Calculated properties

crystal	space group	method	real part of the dielectric function at 633 nm	ε_2 at 633 nm
NbZnBa2O6	Fm-3m, cubic	r2SCAN meta-GGA	1.3	0.32
SnInMg2Ba	P4/nmm, tetragonal	r2SCAN meta-GGA	9.5	16
AgBaSe2	P4/mmm, tetragonal	r²SCAN+rVV10	-1.6	2.5
PdSc2Si3	Cm, monoclinic	r2SCAN meta-GGA	0.08	20